Calculated properties

Within HSE06 on r²SCAN+rVV10 geometries, ZB AlN containing 33.3% calcium and 16.7% vanadium (cation basis) (zero pressure, one Al24Ca16V8N48 SQS) (remark: not checked against measurements) is found to have an energy difference from the wurtzite phase, E − E_wurtzite of 38.6 meV per formula unit.

layered hexagonal (held flat) AlN with Dy on 8.33% of the cation sites (stress-free, one quasi-random Al44Dy4N48 cell) was studied in r²SCAN+rVV10 (remark: not checked against measurements), where its energy difference from the wurtzite phase, E − E_wurtzite equals 223.3 meV per formula unit.

Within LDA, planar-constrained hexagonal h-AlN doped with Zr on 18.8% of cation sites and charge-balanced by 6.25% cation vacancies (zero pressure, one Al36Zr9N48 SQS) (remark: not checked against measurements) is found to have an energy difference from the wurtzite phase, E − E_wurtzite of 67.9 meV per formula unit.

halite-structured AlN with a cation-site Mg occupancy of 2.08% and an anion-site O occupancy of 2.08% (zero pressure, one Al47MgN47O SQS) was studied in HSE06 on r²SCAN+rVV10 geometries (remark: the same calculation in r2SCAN+rVV10 missed its lab check), where its energy difference from the wurtzite phase, E − E_wurtzite equals 280.1 meV per formula unit.